Computed values

trigonal Ga₂TeSe in P3̄m1, -0.75% uniaxial deformation along [11̄00] by PBE+D3(BJ) → average transverse strain 0.170 %